Calculated properties

compound & symmetry & method & remark & mixing energy relative to NbRuNiCu and TaRuNiCu in the Pmmm structure [meV per atom] \\
\hline
TaNb$_{2}$Ru$_{3}$Ni$_{3}$Cu$_{3}$ & P$\bar{1}$ & rev-vdW-DF2 & doubtful: it includes the strain energy of another functional's geometry & 0.128 \\